Computed values

Calculations on LiGe (space group I41/a) with GGA-PBE yield an energy of formation of -0.3 eV per atom. Calculations on Cu2AgNi (space group P4mm) with GGA-PBEsol yield an energy of formation of 0.1 eV per atom.